mercury difluoride (P$\bar{6}$2m, No. 189) by r2SCAN+rVV10 -> ΔH$_{f}$ -1.66 eV per atom [measured: HgF2 (Fm-3m): formation enthalpy -418 kJ/mol (298 K)]
norsethite-type barium manganese carbonate (R$\bar{3}$m, No. 166) by r2SCAN+U -> ΔH$_{f}$ -2.18 eV per atom